Computed values

| formula | case | functional | remark | shortest interfacial Ga-As bond, adsorbate Ga to substrate As [angstrom] | largest Δr(Ga–C) upon adsorption [angstrom] | largest Δr(C–H) upon adsorption [angstrom] |
|---|---|---|---|---|---|---|
| GaEt3 adsorbed on bare GaAs(110) | coverage 0.74 per nm², intact | r2SCAN+rVV10 | at best metastable, as a reacted form is lower in r2SCAN+rVV10 | 2.60 | 0.089 | 0.010 |